Compound  Case  Theory  Remark  Ni-C bond length in the transition state (breaking bond) [Å]  Magnitude of the imaginary frequency at the transition state in the rigid-slab approximation [cm^-1]  Total net Bader charge of the adsorbed species in the TS geometry [e]  ZPE(TS) − ZPE(reactant state) [eV]
reaction Ni(CO)4* → Ni(CO)3* + CO* on Al/Ni-terminated NiAl(110) precovered with 5.3 CH3 per nm²  0.94 nm² cell  rev-vdW-DF2  counts from the reactant's rearranged layer; the top may be too high, as its layer is in a higher form than the reactant's  2.33  13  -1.44  -0.04